{"compound": "Rb2CuVS4", "space_group": "Fddd", "method": "r2SCAN+rVV10", "calculated electronic band gap [eV]": 1.45}